Calculated properties

When the recoil ejection of Ge from the surface of pristine Si<sub>0.5</sub>Ge<sub>0.5</sub>(100) in the p(2×2) asymmetric-dimer configuration (momentum imparted along the outward normal to Ge lying 0.05 Å below the uppermost atom and held to the surface by 3 Ge-Si bonds, 1.22 nm² surface cell at 0 K) is calculated with r2SCAN+rVV10 on r2SCAN geometries (remark: not checked against measurements), the vertical dissociation energy for removing a neutral germanium atom at fixed geometry is 5.97 eV. When the recoil ejection of O from the surface of initially clean W(110) surface with O at a coverage of 10.6 × 10¹⁴ cm⁻² (topmost O, bonded to 3 W atoms of the slab, initial velocity along the outward normal, 0.85 nm² supercell, T = 0 K) is calculated with PBEsol on r2SCAN geometries (remark: the same calculation in r2SCAN missed its lab check on differences between elements' cohesive energies), the vertical dissociation energy for removing a neutral oxygen atom at fixed geometry is 7.66 eV. We ran HSE06 on r2SCAN geometries on the recoil ejection of F from the surface of fluorinated wurtzite ZnO(0001), with 5.6 bridging F per nm² (momentum imparted along the outward normal to F lying 0.01 Å below the uppermost atom and held to the surface by 3 F-Zn bonds, 1.08 nm² surface cell at 0 K) (remark: not checked against measurements; not converged with the k-mesh) and found that its vertical dissociation energy for removing a neutral fluorine atom at fixed geometry is 5.34 eV. When the recoil ejection of Ga from the surface of rearranged form of bare β-Ga2O3(010) (kick along the outward normal to the Ga atom, which has 4 Ga-O bonds to the surface and lies 0.29 Å below the highest atom, 1.37 nm² cell at 0 K) is calculated with r2SCAN+rVV10 on r2SCAN geometries (remark: not checked against measurements), the vertical dissociation energy for removing a neutral gallium atom at fixed geometry is 11.38 eV.